DFT results

## Ga3AlN2As2 (Pm), (001) biaxial strain, ε_∥ = +2%, ε_⊥ = 0
r2SCAN results
density of states within about 0.2 eV of the Fermi level: 0.020 states/eV per atom
energy relative to the unstrained cell: 9.431 meV/atom
mean in-plane stress, positive in tension: 4.488 GPa

## BeCd4Te5 (I-4)
PET-MAD-S 1.6 (machine-learned potential) results
formation energy: -0.6 eV/atom

## CoAgSn2 (P-3m1)
PET-OMat-S (machine-learned potential) results
volume: 20 Å³/atom

## V5ReFe4 (P4/mmm)
rVV10 results
net magnetic moment: 0.3 μB/atom

## C4H6Cl10Si4 (P-1), at 4 GPa
rVV10 results
remark: without LO-TO splitting
highest zone-center phonon frequency: 3021 cm-1

## Ca4SnTe5 (I4/mmm)
r2SCAN results
formation energy: -1.6 eV/atom

## Ru2IrO6 (P-3m1)
PBEsol results
volume: 9 Å³/atom

## La2W2C3 (C2/m)
HSE06 results
remark: doubtful: it includes the strain energy of another functional's geometry
formation energy: -0.2 eV/atom

## GdAgOSe (P4/nmm)
r2SCAN results
hole mass (harmonic mean over directions): 0.496 m_e
largest spin moment on one atom: 6.920 μB

## K2Li4SbAs (Pmm2), +1.5% equibiaxial strain in (001)
HSE06 results
calculated band gap: 1.3 eV

## B2CSe (I-42d)
SevenNet-0 (machine-learned potential) results
lowest optical phonon at the zone centre (negative if imaginary): 238.1 cm⁻¹

## SnZn7Se4Te4 (Pm)
r²SCAN+rVV10 results
density of states within about 0.4 eV of the Fermi level: 0.151 states/eV per atom

## WTi3Se8 (P-6m2)
vdW-DF2 results
formation energy: -0.8 eV/atom

## ZrS2 (P21/m), in the CmS2 lattice
HISS results
calculated band gap: 0.0 eV
measured: unstrained ZrS2 (P-3m1): band gap = 1.82 eV

## Rb2Pt3S4 (Fmmm), -2% equibiaxial strain in (001)
HSE06@PBE results
calculated band gap: 2.3 eV

## CsNa2TaSe3O (Cm), at 3 GPa
mTASK results
remark: doubtful
mean electron effective mass: 2.22 m_e

## C20H18 (C2), at p = 3 GPa
HSE06+D3(BJ) results
calculated band gap: 3.6 eV

## Pb3ZnSSe3 (Amm2), at p = 2 GPa
HSE06 results
calculated band gap: 0.7 eV

## VNi6Si (P4/mmm), -1.6% uniaxial strain along [100]
MACE-MPA-0 (machine-learned potential) results
volume: 11 Å³/atom

## TaMo2S4 (C2/m)
LDA results
density of states within about 0.2 eV of the Fermi level: 0.393 states/eV per atom

## Sc2SnSe (Cmcm)
PBEsol results
volume: 21 Å³/atom

## Fe5Ga7 (I4mm)
PBEsol+DMFT results
largest lasting moment of a d shell in the paramagnet: 1.261 μB
largest instantaneous moment of a d shell: 2.082 μB
mass enhancement of the quasiparticles: 2.653

## TaIr3 (I4/mmm)
LDA results
density of states within about 0.2 eV of the Fermi level: 0.562 states/eV per atom

## LiLuCl4 (I41/a), +2.4% equibiaxial strain in (100)
r2SCAN results
energy relative to the unstrained cell: 5.267 meV/atom
mean in-plane stress, positive in tension: 1.690 GPa

## NiPtIr12 (P-1)
r2SCAN results
density of states within about 0.4 eV of the Fermi level: 1.022 states/eV per atom

## Y3Ni4As4 (Immm)
PBEsol results
formation energy: -1.0 eV/atom

## YSc2Ge4 (Immm), with the lattice vectors of YSc2Si4
OFR2 results
density of states within about 0.2 eV of the Fermi level: 0.305 states/eV per atom

## La2NiGa10 (I4/mmm)
PBEsol results
formation energy: -0.5 eV/atom

## ScCr2Ge2 (I4/mmm), -1.5% biaxial strain in the (001) plane
r2SCAN results
net magnetic moment: 0.0 μB/atom

## CdHgZnSe3 (P3m1)
MACE-MPA-0 (machine-learned potential) results
elastic constant C44: 12.84 GPa
Poisson's ratio (Hill average): 0.346
longitudinal speed of sound in a polycrystal: 3.232 km/s
transverse speed of sound in a polycrystal: 1.567 km/s
elastic Debye temperature: 172.3 K

## VRu3 (Pm-3m)
MS-PBEl results
volume: 13 Å³/atom

## FeRhNi2 (P4/mmm)
WC results
remark: doubtful: it includes the strain energy of another functional's geometry
formation energy: 0.0 eV/atom